formula  symmetry  functional  remark  hole effective mass (harmonic mean over directions) [m_e]
Be3CdSe2Te2  #5  WC  -  0.323
In3BP4  Pmm2  LDA  doubtful: the gap is so narrow that the bands may be inverted  0.140